formula  system  functional  result
NaCl-type AlN with 8.33% Be and 8.33% Sn substitution on the cation sublattice  fully relaxed, single Al40Be4Sn4N48 SQS  r2SCAN+rVV10  mean Bader net atomic charge on aluminum 2.54 e; mean Bader net atomic charge on tin 2.29 e; mean Bader net atomic charge on beryllium 1.74 e; mean Bader net atomic charge on nitrogen -2.45 e
layered hexagonal (held flat) AlN with Zr on 6.25% of the cation sites and compensating vacancies on 2.08% of the cation sites  clamped to the wurtzite phase's (0001) plane at +3% biaxial strain, one quasi-random Al44Zr3N48 cell  r2SCAN+rVV10  mean Bader net atomic charge on aluminum 2.53 e; mean Bader net atomic charge on zirconium 2.33 e; mean Bader net atomic charge on nitrogen -2.46 e
(Al, V):ZrO2, antipolar orthorhombic Pbca, Al/(all cations) = 3.12%, V/(all cations) = 3.12%  fully relaxed, single Zr30AlVO64 SQS  r2SCAN+rVV10  mean Bader net atomic charge on aluminum 2.60 e; mean Bader net atomic charge on zirconium 2.69 e; mean Bader net atomic charge on vanadium 2.33 e; mean Bader net atomic charge on oxygen -1.34 e